* Cl-terminated Si(001)-(2×1), band of the antisymmetric Si-Cl stretch of Cl bonded to Si (2 modes per cell) at the reacting site after the step SiCl2(g) + Cl* → SiCl3* (at a surface Ge atom next to Ge), simulation cell of 2.4 nm²: PBEsol (remark: not checked against measurements; the product may have lower forms; rough, from few k-points) in-plane infrared intensity Ix + Iy per cell 240 km/mol
* hydroxylated alpha-Al2O3 (0001) carrying 15.3 × 10¹⁴ bridging OH/cm², band of the Al-O stretch of OH bonded to two Al (the lower in wavenumber of 2 such; 2 modes per cell) at the reacting site after the step O-H* + MoOCl4 → O-MoOCl3* + HCl, simulation cell of 1.4 nm²: PBEsol (remark: not checked against measurements; the product may have lower forms; less sure, as it couples to atoms that were held) infrared intensity I⊥ (per cell, field perpendicular to the surface plane) 3.7 km/mol
* alpha-cristobalite SiO2 (101) surface carrying 4.9 × 10¹⁴ single silanols/cm², band of the rock of SiH2 bonded to I and O (mixed with the twist of SiH2 bonded to I and O; skeletal bend at SiH2 bonded to I and O; one mode per cell) at the reacting site after the step O-H* + SiH2I2 → O-SiH2I* + HI, simulation cell of 1.6 nm²: PBEsol (remark: not checked against measurements; the product may have lower forms) infrared intensity I⊥ (per cell, field perpendicular to the surface plane) 2.5 km/mol
* hydroxylated monoclinic ZrO2(-111), with 4.5 bridging OH per nm², band of the bend of OH bonded to Hf and Zr (mixed with the Hf-O stretch of OH bonded to Hf and Zr; the 3rd highest in wavenumber of 3 such; one mode per cell) at the reacting site after the step O-H* + HfCl4 → O-HfCl3* + HCl, 1.3 nm² cell: rev-vdW-DF2 (remark: not checked against measurements; the product may have lower forms) infrared intensity I⊥ (per cell, field perpendicular to the surface plane) 8.5 km/mol
* AlN(10-10) with NH2 and H coadsorbed one per site on all first-layer Al and N atoms respectively, band of the symmetric N-H stretch of weakly hydrogen-bonded NH2 bonded to Al (6 modes per cell) at the reacting site before the step N-H* + MoO2Cl2 → N-MoO2Cl* + HCl, simulation cell of 0.9 nm²: PBEsol (remark: not checked against measurements; rough, from few k-points) in-plane infrared intensity Ix + Iy per cell 1200 km/mol
* GaN(0001), with NH2 on three in four of the top Ga atoms and NH3 on the rest, band of the torsion of NH2 bonded to Ga (the highest in wavenumber of 4 such; one mode per cell), 1.0 nm² cell: r2SCAN+rVV10 (remark: not checked against measurements; the slab has an unscreened polarization field) infrared intensity I⊥ (per cell, field perpendicular to the surface plane) 3.1 km/mol
* bare (-111) surface of monoclinic HfO2, band of the rock of CH3 bonded to Si (mixed with the antisymmetric Si-C stretch of CH3 bonded to Si; the 2nd highest in wavenumber of 3 such; 2 modes per cell) at the reacting site after the step SiMe3(NMe2) → SiMe3* + NMe2*, simulation cell of 1.3 nm²: PBEsol (remark: not checked against measurements; the product may have lower forms) infrared intensity I⊥ (per cell, field perpendicular to the surface plane) 0.5 km/mol
* hydroxylated h-La2O3(0001) slab carrying 10.0 OH groups per nm², band of the bend of OH bonded to three La (the highest in wavenumber of 6 such; one mode per cell), simulation cell of 1.2 nm²: PBEsol (remark: not checked against measurements; one of several forms of this termination; rough, from few k-points) in-plane infrared intensity Ix + Iy per cell 69 km/mol
* (0001) face of beta-Si3N4 carrying 6.0 NH2 sites and 6.0 NH sites per nm², band of the scissor of CH2 bonded to C and N (mixed with the antisymmetric deformation of CH3 bonded to N; 2 modes per cell) at the reacting site after the step N-H* + Hf(NEtMe)4 → N-Hf(NEtMe)3* + HNEtMe, simulation cell of 1.5 nm²: PBEsol (remark: not checked against measurements; the product may have lower forms) infrared intensity I⊥ (per cell, field perpendicular to the surface plane) 2.2 km/mol
* clean (0001) surface of ruthenium, band of the C-H stretch of CH3 bonded to N (the 5th highest in wavenumber of 5 such; one mode per cell) at the reacting site after the step Hf(NMe2)4 → Hf(NMe2)3* + NMe2*, simulation cell of 1.0 nm²: r2SCAN+rVV10 (remark: not checked against measurements; the product may have lower forms) infrared intensity I⊥ (per cell, field perpendicular to the surface plane) 1.3 km/mol